First-principles data

Within GGA-PBEsol, a phosphorus atom occupying a nitrogen lattice site (site 2 of 2) in CrWN2 (space group Cm) (1 in 16) is found to have a N(E) within ~0.4 eV of EF of 0.533 states/eV per atom, a spin polarisation near the Fermi level of -0.21 %, a net μ_spin per cell of 2.191 μ_B and a largest on-site spin moment of 1.993 μ_B.
NbRh5Si (space group P4/mmm) was studied in HISS, where its N(E) within ~0.4 eV of EF equals 0.474 states/eV per atom.